[r²SCAN] Cu2LaCaGe4 (space group Amm2): formation energy = -0.56 eV per atom
[r2SCAN+U+rVV10] NpFeI6 (space group P-31m): formation energy = -0.86 eV per atom
[r2SCAN+U] CrCm2SbO7 (space group Imma): formation energy = -2.80 eV per atom
[r²SCAN] MgIn6Ga2 (space group Immm): formation energy = 0.02 eV per atom
[r2SCAN+rVV10] BaP (space group C2/m): formation energy = -1.21 eV per atom
[r²SCAN] Mn2La3N5 (space group Immm): formation energy = -1.19 eV per atom
[r²SCAN] Na2MgNpSe4 (space group P2/m): formation energy = -1.55 eV per atom
[r2SCAN+rVV10] ThCu2Ra2Se5 (space group C2/m): formation energy = -1.63 eV per atom
[r²SCAN] Zn4LiP3 (space group R-3m): formation energy = -0.39 eV per atom
[r²SCAN] CmBN2 (space group R-3c): formation energy = -1.48 eV per atom
[r2SCAN+rVV10] Sn2Cs3I9 (space group P-3m1): formation energy = -1.07 eV per atom
[r²SCAN] Ga3Zn6La2 (space group P-62m): formation energy = -0.44 eV per atom
[r2SCAN+rVV10] ordered Ba3Sb0.5P1.5 (space group P2_1/m): formation energy = -1.25 eV per atom
[r²SCAN] URh2Zn20 (space group Fd-3m): formation energy = -0.21 eV per atom
[r²SCAN] Al2Ni3Y (space group P6/mmm): formation energy = -0.60 eV per atom
[r²SCAN] Cu5Pd6Mn (space group Cmmm): formation energy = -0.22 eV per atom
[r2SCAN+rVV10] UCa2Rb2Se6 (space group C2/m): formation energy = -1.67 eV per atom
[r²SCAN] PtPdSr4 (space group I4_1/amd): formation energy = -0.57 eV per atom
[r²SCAN] ScMg2PN4 (space group Pmn2_1): formation energy = -1.30 eV per atom
[r²SCAN] CuZrHfMg (space group P4mm): formation energy = -0.10 eV per atom
[r²SCAN] ZnCuNi (space group C2/c): formation energy = -0.12 eV per atom
[r2SCAN+rVV10] La4SiTe3 (space group P2/c): formation energy = -1.65 eV per atom
[r2SCAN+rVV10] Bi3Ga4As (space group R3m): formation energy = -0.05 eV per atom
[r²SCAN] ordered Ba0.5Sr0.5MgF4 (space group I-4): formation energy = -3.94 eV per atom